Within RPBE, a 2D form of SnSSe is found to have an electron affinity (EA) of 4.99 eV.
A 2D form of GeBi2Te4 (under an in-plane biaxial strain of +2%) was studied in vdW-DF-cx (remark: doubtful), where its electron affinity (EA) equals 5.23 eV.
Within LDA, a 2D form of SnGeSb4Te8 is found to have an electron affinity (EA) of 4.17 eV.
A sheet of Sn3PbO4 (-0.8% uniaxial strain in its plane, at right angles to a shortest lattice vector) was studied in rSCAN (remark: doubtful), where its electron affinity (EA) equals 2.78 eV.
A 2D form of W2SSe3 (uniaxially strained in-plane by +1.6%, normal to a shortest lattice vector, remaining dimensions unchanged) was studied in HSE06@PBE (remark: doubtful), where its electron affinity (EA) equals 3.63 eV.
Within r2SCAN, a 2D form of PbBr2 (lead(II) bromide) is found to have an electron affinity (EA) of 4.11 eV.
A 2D form of BiScSe2Te was studied in PBE (remark: doubtful), where its electron affinity (EA) equals 3.86 eV.
Within PBE, a sheet of HfS2 is found to have an electron affinity (EA) of 5.09 eV.
A sheet of In3Al2GaSe6 was studied in LDA (remark: doubtful), where its electron affinity (EA) equals 4.62 eV.
Within HSE06@PBE, a 2D form of SnS (tin monosulfide) is found to have an electron affinity (EA) of 2.97 eV.
Within LDA, a sheet of PtAsF (+0.75% uniaxial strain in its plane, at right angles to a shortest lattice vector) (remark: doubtful) is found to have an electron affinity (EA) of 4.49 eV.
A 2D form of WMoSeTe3 was studied in r2SCAN+rVV10 (remark: doubtful), where its electron affinity (EA) equals 3.70 eV.